Simulation summary

Ge(111):H (1 H per top Ge), etch step (*Ge)SiF3 + HCl(g) → *GeH + SiClF3(g) (HCl breaking the last Si-Ge back bond), 1.25 nm² cell
functional: HSE06-D3(BJ)//r2SCAN+rVV10
remark: its k-points omit Γ, so the gap may be too wide
computed electronic band gap of the thin slab prior to the step, with surface states included: 1.82 eV
vacuum-referenced highest occupied eigenvalue of the slab prior to the step: -5.27 eV
LUMO level of the slab before the etch step (E_vac = 0): -3.45 eV
computed energy gap E_g of the thin slab with its surface states at the transition state: 1.82 eV
computed E_LUMO − E_HOMO of the reacted thin slab (surface states counted, any gas product removed): 1.82 eV
top of the slab's occupied states relative to vacuum at the end of the step, with any evolved gas removed: -4.87 eV

hydroxylated α-cristobalite SiO₂(101) (single silanols, 4.9 OH/nm²), reaction O-Sn(NMe2)3* + H2O2 → O-Sn(NMe2)2(OOH)* + HNMe2 (co-reactant's ligand exchange; following O-H* + Sn(NMe2)4 → O-Sn(NMe2)3* + HNMe2; the grafted Sn is bonded to one O of the surface), 1.63 nm² cell
functional: r2SCAN+rVV10
computed thin-slab band gap with surface states for the starting surface: 3.48 eV
computed band gap E_g of the thin slab with surface states at the transition-state geometry: 3.57 eV
computed thin-slab band gap with surface states for the product surface after any gaseous product has desorbed: 3.45 eV

Si(110):H (1 H per top Si), etch step H2O2(g) → H2O (near the surface, with no covalent bond to it) + O (on the site's own Si and its neighbour Si), with the surface's Si-Si (the named bond) parted (the first reaction of H2O2 near the Si-Si chain bond of (*Si)(*SiH)2Si(OH)), 1.25 nm² cell
functional: HSE06-D3(BJ)//r2SCAN+rVV10
remark: its k-points omit Γ, so the gap may be too wide
computed electronic band gap of the thin slab prior to the step, with surface states included: 2.51 eV
vacuum-referenced highest occupied eigenvalue of the slab prior to the step: -5.63 eV
LUMO level of the slab before the etch step (E_vac = 0): -3.12 eV
computed gap between the highest occupied and lowest unoccupied levels of the thin slab with adsorbed products, including surface states: 2.48 eV

NH₂/NH-terminated β-Si₃N₄(101̄0) (4.5 NH₂/nm², 4.5 NH/nm²), etch step (*N)SiF3 + HF(g) + HF(g) → *NH + HF(g) + SiF4(g) (HF breaking the last Si-N back bond, with a second HF as the proton's relay; once the site has reacted with 2 HF; the site also has a dative bond to *NH2), 1.32 nm² cell
functional: HSE06-D3(BJ)//r2SCAN+rVV10
computed electronic band gap of the thin slab prior to the step, with surface states included: 4.70 eV
vacuum-referenced highest occupied eigenvalue of the slab prior to the step: -5.64 eV
LUMO level of the slab before the etch step (E_vac = 0): -0.94 eV
computed E_LUMO − E_HOMO of the reacted thin slab (surface states counted, any gas product removed): 4.51 eV
top of the slab's occupied states relative to vacuum at the end of the step, with any evolved gas removed: -5.39 eV
lowest unoccupied orbital energy ε_LUMO of the slab relative to E_vac (post-step, any volatile product removed): -0.88 eV

Si0.5Ge0.5(100)-(2×1), with one H on each dimer atom, etch step (*GeH)(*Si)2SiH + HCl(g) → (*Si)2SiHCl + *GeH2 (HCl breaking the Si-Ge dimer bond), at the Si that starts bonded to H at 1.49, Si at 2.35, Si at 2.36 and Ge at 2.46 Å, whose 2.46 Å bond breaks, 1.22 nm² cell
functional: HSE06-D3(BJ)//r2SCAN+rVV10
remark: its k-points omit Γ, so the gap may be too wide; one random arrangement of the alloy
computed electronic band gap of the thin slab prior to the step, with surface states included: 2.07 eV
vacuum-referenced highest occupied eigenvalue of the slab prior to the step: -5.26 eV
LUMO level of the slab before the etch step (E_vac = 0): -3.19 eV
computed E_LUMO − E_HOMO of the reacted thin slab (surface states counted, any gas product removed): 2.12 eV
top of the slab's occupied states relative to vacuum at the end of the step, with any evolved gas removed: -5.44 eV
lowest unoccupied orbital energy ε_LUMO of the slab relative to E_vac (post-step, any volatile product removed): -3.32 eV